- ordered Mg₀.₅Zn₀.₅Se [#115], Be-on-Zn substitution, ordered alloy: r2SCAN+rVV10 net atomic charge of Be from Bader analysis, defect charge state 0 1.65 e